DFT results

With harmonic transition-state theory on optB88-vdW//rev-vdW-DF2, we obtain for the reaction HCOOH* → HCO* + OH* on Ru(0001) precovered with 1.3 cod per nm² (1.59 nm² cell, cod: 1,5-cyclooctadiene) (remark: the same calculation in rev-vdW-DF2 missed its lab check on clean surfaces' barriers; any barrier to entering the layer is left out) a log10 of the reaction probability per collision from the gas (300 °C, if the layer doesn't block it) of -0.1.
Calculations on Mo(CH2CHCHCH2)3* → Mo(CH2CHCHCH2)2* + CH2CHCHCH2* on Mo(110) with 1.7 CH2CHCHCH2/nm² preadsorbed (surface cell area 1.75 nm²) with harmonic transition-state theory on rev-vdW-DF2 (remark: this method missed its lab check on clean surfaces' barriers; the barrier may be far too high, as the path may not begin at the reactant's lowest pose; a lower path, on which other bonds change too, may exist; any barrier to entering the layer is left out; only an estimate, as no saddle converged; may be too fast, as any rise to the separated fragments isn't counted) yield a log10 of the reaction probability per collision from the gas (300 °C, if the layer doesn't block it) of 0.0.